First-principles data

When an O atom (in a molecule with no bond to the surface; bonded to C and Si; one of 3 alike) of intact adsorbed (3-aminopropyl)triethoxysilane on β-Si3N4(0001) with 6.0 NH2 and 6.0 NH per nm² (coverage 0.67 per nm²) is calculated with r2SCAN+rVV10, the bond distance R(O–C) is 1.43 Å, the bond distance R(O–Si) is 1.63 Å and the vertical distance above the highest heavy atom of the adsorbate-free surface is 2.7 Å.